At the transition-state theory on optB88-vdW//r2SCAN+rVV10 level, the reaction RuCpEt(CO)2 → Ru(C5H5)Et(CO)* + CO* (RuCpEt(CO)2 = dicarbonyl(cyclopentadienyl)(ethyl)ruthenium) at a full inhibitor layer of acetic acid (bound by AcOH → C2H3O2* + ½ H2; 5.6 per nm²), less one molecule per cell, on clean TiN(100) surface (1.78 nm² periodic slab, gas held at 10 Pa) (remark: not checked against measurements; with estimated vibrations) shows a log10 of the rate constant of the reaction from the adsorbed state in s⁻¹ (250 °C) of -4.9.
According to optB88-vdW//r2SCAN+rVV10, the reaction [C6H5O3P]H* + HfCl4 → [C6H5O3P]HfCl3* + HCl at a full inhibitor layer of phenylphosphonic acid (bound by PhPO3H2 → PC6H6O3* + ½ H2; 2.0 per nm²) on bare W(110) (1.48 nm² cell) (remark: not checked against measurements) has a transition-state energy (relative to the separated reactants) of -0.67 eV, an activation barrier (from the adsorbed state) of 0.66 eV, a reaction energy (from the separated reactants to the adsorbed products) of -0.78 eV and a reaction energy (from the separated reactants to the separated products) of -0.32 eV.
At the transition-state theory on r2SCAN+rVV10 level, the reaction [C6H17N2Si]* + Mo(MeCp)(CO)2(NO) → [C6H17N2Si]Mo(MeCp)(CO)(NO)* + CO (Mo(MeCp)(CO)2(NO) = dicarbonyl(methylcyclopentadienyl)(nitrosyl)molybdenum) at a full inhibitor layer of bis(dimethylamino)dimethylsilane (bound by SiMe2(NMe2)2 → SiC6H17N2* + ½ H2; 2.0 per nm²) on clean Mo(110) (1.54 nm² periodic slab, gas held at 10 Pa) (remark: not checked against measurements; an unconfirmed saddle; the separated products may be too high; with estimated vibrations) shows a log10 of the net rate per site in s⁻¹, ignoring competing reactions (150 °C) of -23.3, a log10 of the net rate per site in s⁻¹, ignoring competing reactions (250 °C) of -19.7 and a log10 of the net rate per site in s⁻¹, ignoring competing reactions (350 °C) of -17.2.
At the rev-vdW-DF2//r2SCAN+rVV10 level, the reaction Hf(MeCp)2Me2 → HfC13H17* + CH3* (Hf(MeCp)2Me2 = dimethylbis(methylcyclopentadienyl)hafnium) on amorphous MoO3 surface bearing 4.1 OH groups per square nanometer, a model of the native oxide on Mo metal (surface cell area 1.46 nm²) (remark: not checked against measurements; its electronic state is in doubt; one patch of a glass that a learned potential made; the path was followed in a higher electronic state; the product isn't quite the equation's) shows a reaction energy (from the separated reactants to the adsorbed products) of -1.88 eV.
According to transition-state theory on HSE06-D3(BJ)//r2SCAN+rVV10, bis(acetylacetonato)dicarbonylruthenium adsorbed on H-terminated Si(100)-(2×1), one H per surface dimer atom (surface cell area 2.36 nm²) (remark: not checked against measurements) has a log10 of the rate constant of molecular desorption in s⁻¹ (150 °C) of 11.5 and a log10 of the rate constant of molecular desorption in s⁻¹ (250 °C) of 12.9.
According to rev-vdW-DF2//r2SCAN+rVV10, the reaction C5H9O2* → C5H9O* + O* at a full inhibitor layer of pivalic acid (bound by tBuCOOH → C5H9O2* + ½ H2; 3.4 per nm²) on clean Cu(111) (surface cell area 1.48 nm²) (remark: r2SCAN+rVV10 missed its lab check on layers' densities and losses; other bonds change too; the products may lie far above their lowest places) has a reaction energy (to the adsorbed products) of 1.62 eV.
At the transition-state theory on ωB97M-V//r2SCAN+rVV10 level, the reaction Hf(NMe2)4 → HfC8H24N4(H)* (in which the surface's O-H bond parts, with what it took from the surface in brackets; Hf(NMe2)4 = tetrakis(dimethylamido)hafnium) at a full inhibitor layer of isopropanol (bound by iPrOH + OH* → C3H7O* + H2O; 5.0 per nm²) on a-HfO2 (6.7 OH/nm²) (1.19 nm² periodic slab, gas held at 10 Pa) (remark: not checked against measurements; a product has no bond to the surface, and might desorb; one patch of a glass that a learned potential made; the product can fall back, so it assumes a further step that takes 1 s; with estimated vibrations) shows a log10 of the net rate per site in s⁻¹, ignoring competing reactions (150 °C) of -29.7, a log10 of the net rate per site in s⁻¹, ignoring competing reactions (250 °C) of -28.0 and a log10 of the net rate per site in s⁻¹, ignoring competing reactions (350 °C) of -26.9.
At the transition-state theory on optB88-vdW//r2SCAN+rVV10 level, the reaction Ru(acac)2(CO)2 → C12H13O6Ru* + H* (by C-H scission; Ru(acac)2(CO)2 = bis(acetylacetonato)dicarbonylruthenium) on clean Co(0001) (1.47 nm² periodic slab, gas held at 10 Pa) (remark: r2SCAN+rVV10 missed its lab check on sticking probabilities; a higher saddle may lie on the way; an unconfirmed saddle; from a constrained structure, not a true saddle) shows a log10 of the reverse rate constant in s⁻¹ (250 °C) of 5.6 and a log10 of the reaction probability per collision (250 °C) of 0.0.
At the transition-state theory on optB88-vdW//r2SCAN+rVV10 level, the reaction Hf(NMe2)4 → C8H23HfN4* + H* (by C-H scission; Hf(NMe2)4 = tetrakis(dimethylamido)hafnium) at a full inhibitor layer of butanethiol (bound by BuSH → C4H9S* + H*; 4.4 per nm²), less one molecule per cell, on adsorbate-free (010) face of NiSi (Miller indices referred to the Pnma cell with b shortest) (1.13 nm² periodic slab, gas held at 10 Pa) (remark: not checked against measurements; crowded by its periodic images; the inhibitors move aside, over an unknown barrier; the reference layer relaxed to a lower form; the slab has a lower form; with estimated vibrations) shows a log10 of the rate constant of the reaction from the adsorbed state in s⁻¹ (250 °C) of -10.2.
According to transition-state theory on HSE06-D3(BJ)//r2SCAN+rVV10, the reaction MoCp2H2 → MoH(C5H5)2* + H* (MoCp2H2 = bis(cyclopentadienyl)dihydridomolybdenum) on a-Ta2O5 (4.7 OH/nm²) (1.27 nm² periodic slab, gas held at 10 Pa) (remark: r2SCAN+rVV10 missed its lab check on sticking probabilities; one patch of a glass that a learned potential made; the slab has a lower form; with estimated vibrations) has a log10 of the rate constant of the reaction from the adsorbed state in s⁻¹ (250 °C) of -4.9.
At the transition-state theory on optB88-vdW//r2SCAN+rVV10 level, the reaction Ru(dmbd)(CO)3 → Ru(dmbd)(CO)2* + CO (Ru(dmbd)(CO)3 = tricarbonyl(2,3-dimethylbutadiene)ruthenium) on a-Al2O3 (F coverage: 7.2 nm⁻²) (1.11 nm² periodic slab, gas held at 10 Pa) (remark: not checked against measurements; one patch of a glass that a learned potential made; the slab has a lower form) shows a Arrhenius activation energy of desorption of the gaseous product (250 °C) of 0.13 eV and a log10 of the rate constant of desorption of the gaseous product in s⁻¹ (250 °C) of 12.6.
At the r2SCAN+rVV10 level, the reaction N-H* + Al(iBu)3 → N-Al(iBu)2* + isobutane (Al(iBu)3 = triisobutylaluminium) on amorphous Si3N4 with 4.3×10¹⁴ cm⁻² NH2 and 4.3×10¹⁴ cm⁻² NH (surface cell area 2.33 nm²) (remark: this method missed its lab check on barriers; a lower path may exist; its edge-sharing tetrahedra may be unusually reactive; one patch of a glass that a learned potential made; the slab has a lower form) shows an activation barrier (from the adsorbed state) of 1.14 eV and a transition-state energy (relative to the separated reactants) of -0.84 eV.